PET-OMat-S (machine-learned potential) run on rhombohedral TiTa₆ (space group R3̄), biaxially strained by +0.75% in the (0001) plane finished: energy relative to the unstrained cell = 1.081 meV/atom, mean in-plane stress, positive in tension = 1.269 GPa
PBEsol run on trigonal GaAl₅P₃As₃ (space group P3m1) (remark: without LO-TO splitting) finished: highest zone-center phonon = 454 cm-1
r²SCAN run on rhombohedral HfSi₅N₈ (space group R3̄m) finished: volume = 9.2 Å³/atom
PBE+U run on CaCrB3O7 (space group Cmme) finished: volume = 9.1 Å³/atom